First-principles data

At the DD-r2SCAN level, Fe on Mg's site in MgO (Fm-3m) (net spin 4 μB at charge +2 and 5 μB at charge +1) shows a (+2/+1) CTL above the VBM of 0.64 eV and a (+2/+1) CTL below the CBM of 7.99 eV. In the lab, MgO (Fm-3m) shows a defect level below the conduction band of 3.3 eV (single crystal, for Fe, donor, Fe2+/Fe3+ on Mg site, high-temperature conductivity).
According to r2SCAN+rVV10, an adatom of Co on free-standing monolayer 1T-SnS2 (remark: at one charge the adatom has sunk in, nearly as a split interstitial; such values missed their lab check) has a (+2/+1) CTL above the VBM of -0.50 eV, a (+2/+1) CTL below the CBM of 2.46 eV and an ε(+2/+1) − E_vac of -7.62 eV.